DFT-r2SCAN predicts that Bi_{Ti} in tetragonal TiTaN2 (I4_1/amd, tetragonal) (alloy with ordered site occupancies) (remark: not checked against measurements) has a dissolution energy of Bi with elemental bulk Bi and Ti as reference states of 8.97 eV.
optB88-vdW//rev-vdW-DF2 gives the H-transfer step from adsorbed CH3C(O)O to the Pt(111) surface, CH3C(O)O* → CH2C(O)O* + H* (remark: not checked against measurements) an energy change of the surface reaction, each species adsorbed on its own of 0.72 eV.
rev-vdW-DF2 gives an ordered monolayer of the thiol C8H18S (R-SH → RS* + ½ H2, R = octyl) on bare TiN(100) (remark: this kind of calculation missed its lab check) a surface density that minimises the energy per adsorbed molecule (3.2, 3.74 and 4.48 compared) of 3.20 molecules/nm².
LAK on r²SCAN geometries gives a Ga atom (with a share of the trapped electrons; neighbours O at 1.93, 1.94 and 2.18 Å; nearest metal Ga at 2.45 Å; 2.33 Å from the defect) at an O vacancy (charge 0; the missing O was bonded to 3 Ga; nearest metals Ga at 2.1 Å, Ga at 2.1 Å, Ga at 2.3 Å, Ga at 3.0 Å and Ga at 3.2 Å) in Ga2O3 (amorphous) (remark: such values missed their lab check; a learned potential made the glass) a C_Q(⁷¹Ga) of 36.4 MHz and an EFG asymmetry parameter η of 0.77.
harmonic transition-state theory on RPBE//rev-vdW-DF2 predicts that the reaction Sc(Me-amd)3* → Sc(Me-amd)2* + Me-amd* on Sc/Si-terminated ScSi(010) (axes c < a < b) (Me-amd: N,N'-dimethylacetamidinate) (remark: DFT didn't follow the whole path) has a log10 of the forward rate constant in s⁻¹ at 200 °C of 3.5, a log10 of the forward rate constant in s⁻¹ at 300 °C of 4.9, a log10 of the forward rate constant in s⁻¹ at 400 °C of 6.0, a log₁₀(k_−1/s⁻¹), reverse step, per site with θ = 1 for each reacting adsorbate, T = 300 °C of -5.5 and a base-10 logarithm of the reactive sticking coefficient at 300 °C of -11.2.
DFT-PBEsol gives the band of the symmetric Si-Cl stretch of Cl bonded to Si (mixed with the skeletal bend at Si bonded to C, two Cl and O; one mode per cell) at the reacting site before the step O-H* + O-Si(nPr)Cl2* → (O)2Si(nPr)Cl* + HCl (earlier: Si(nPr)Cl3 binds at O-H and loses Cl as HCl) on a-SiO2 (4.1 OH/nm²) (computational cell 1.5 nm² in area) (remark: not checked against measurements; one small patch, and a learned potential made the glass; less sure, as it couples to atoms that were held; rough, from few k-points) a total in-plane IR intensity per cell (both components added) of 65 km/mol.
r²SCAN+rVV10 predicts that an F atom (bonded to 2 Hf of the surface) of reacted MoF6 (split into F4Mo (on Hf and O) and 2 × F (on Hf)) on pristine monoclinic HfO2(001) (surface concentration Γ = 0.95 nm⁻²) (remark: the surface is metastable, as it has a lower form; other products may be lower) has a shortest F–Hf bond length to the surface of 2.06 Å, a d_max(F–Hf) to the surface of 2.20 Å and a height relative to the topmost heavy atom of the surface before adsorption of 0.3 Å.
G0W0@ωB97X-D3(BJ)//ωB97X-D3(BJ) gives gaseous MnCp (name: (cyclopentadienyl)manganese) (remark: not checked against measurements) a binding energy of occupied level 1, counted from the highest, with levels of like energy grouped of 7.0 eV, a binding energy of occupied level 2, counted from the highest, with levels of like energy grouped of 8.5 eV, a binding energy of occupied level 3, counted from the highest, with levels of like energy grouped of 8.9 eV, a binding energy of occupied level 4, counted from the highest, with levels of like energy grouped of 12.1 eV, a binding energy of occupied level 5, counted from the highest, with levels of like energy grouped of 12.4 eV and a binding energy of occupied level 6, counted from the highest, with levels of like energy grouped of 12.5 eV.